First-principles data

Within r2SCAN+U, BeCr2TiO6 [R3] is found to have a maximum magnetic moment on an individual atom of 2.41 μ_B, a μ_0M_s of 0.00 T and an energy gain of the FM state over the most stable alternative spin configuration of -1 meV per magnetic atom.
Ca3OsO6 [P2_1/c] was studied in r2SCAN meta-GGA, where its maximum magnetic moment on an individual atom equals 0.89 μ_B, its μ_0M_s equals 0.00 T and its energy gain of the FM state over the most stable alternative spin configuration equals -1 meV per magnetic atom.
Within r2SCAN meta-GGA, FeWN2 [P6_3/mmc] is found to have a maximum magnetic moment on an individual atom of 3.41 μ_B, a μ_0M_s of 1.19 T, a Fermi-level spin polarization magnitude of 100 % and an energy gain of the FM state over the most stable alternative spin configuration of 9 meV per magnetic atom.
Within r2SCAN meta-GGA, MnVO4 [Cmmm] is found to have a maximum magnetic moment on an individual atom of 2.68 μ_B, a μ_0M_s of 0.82 T, a Fermi-level spin polarization magnitude of 100 % and an energy gain of the FM state over the most stable alternative spin configuration of 15.1 meV per magnetic atom.
Within r2SCAN+rVV10, FeTiO4 [Cmmm] is found to have a maximum magnetic moment on an individual atom of 2.96 μ_B, a μ_0M_s of 0.00 T and an energy gain of the FM state over the most stable alternative spin configuration of -168.3 meV per magnetic atom.
Cs2UOCl4 [P4/mmm] was studied in r2SCAN meta-GGA, where its maximum magnetic moment on an individual atom equals 1.60 μ_B and its μ_0M_s equals 0.00 T.
Within r2SCAN meta-GGA, KCeO2 [R-3m] is found to have a maximum magnetic moment on an individual atom of 0.92 μ_B, a μ_0M_s of 0.16 T and an energy gain of the FM state over the most stable alternative spin configuration of 0.0 meV per magnetic atom.
Rh2VSn [Fm-3m] was studied in r2SCAN meta-GGA, where its maximum magnetic moment on an individual atom equals 1.87 μ_B, its μ_0M_s equals 0.56 T, its Fermi-level spin polarization magnitude equals 59 % and its energy gain of the FM state over the most stable alternative spin configuration equals 66 meV per magnetic atom.